DFT results

With HSE06 on r²SCAN+rVV10 geometries, we obtain for AlN, layered hexagonal, buckling suppressed by constraint, cation-site dopants B (8.33%) and La (8.33%) (zero stress, one Al40B4La4N48 special quasirandom structure (SQS)) (remark: not checked against measurements) a highest filled level relative to the wurtzite phase's (aligned at the anions) of 0.08 eV and a lowest empty level relative to the wurtzite phase's (aligned at the anions) of -0.42 eV. Calculations on a carbon–magnesium defect pair (C_{O}–Mg_{Hf}) in monoclinic HfO2 (charge -1, spin 1/2, on the O site with 3 Hf at a mean 2.08 Å, about C1 symmetry, nucleus: Hf with 6 O at 2.08 to 2.31 Å and 1 C at 2.21 Å, 2.21 Å from the atom with the most spin) with DD-PBE0 on HSE06 geometries (remark: this charge is never the stable one) yield a net spin on the atom (in its Voronoi cell) of 0.017 electrons. With LAK ΔSCF on r²SCAN geometries, we obtain for an O atom (of a hydroxyl; neighbours Ga at 1.93 Å (which has 5 O), Zn at 2.08 Å (5 O), Zn at 2.16 Å (5 O); H at 0.973 Å; 0.97 Å from the defect) at interstitial H (charge +1; as a hydroxyl; nearest metals Zn at 2.4 Å, Ga at 2.4 Å, Ga at 2.5 Å, Zn at 2.6 Å and Ga at 2.7 Å) in amorphous oxide of Ga and Zn in the atomic ratio 2:1 (remark: a learned potential made the glass; without the cell's charged background, about 0.2 eV higher per unit of positive charge) a core-level O 1s binding-energy shift (relative to its element's mean in the defect-free film) of 1.42 eV. With RPBE on rescaled r²SCAN geometries, we obtain for a free-standing 0.84 nm thick (100) film of ScAl (Pm-3m) (5 atomic layers, both faces Al-terminated, 300 K, current along [011]) (remark: not checked against measurements) a ballistic conductance per width (Fermi level shifted by -0.2 eV) of 5.98 G₀/nm, a ballistic conductance per width (Fermi level shifted by -0.1 eV) of 6.15 G₀/nm, a ballistic conductance per width (Fermi level shifted by +0.1 eV) of 4.99 G₀/nm and a ballistic conductance per width (Fermi level shifted by +0.2 eV) of 4.15 G₀/nm.